Computed values

According to DFT-r2SCAN, LuMnGe2 (Cmmm) has a density of 8.72 g/cm³, an energy above competing phases of -18 meV/atom, a cohesive energy of 4.38 eV/atom and a states at Fermi level of 0.34 per eV per atom.

According to r2SCAN+U, Lu2CuO4 (I4/mmm) has a density of 9.65 g/cm³ and an energy above competing phases of 84 meV/atom.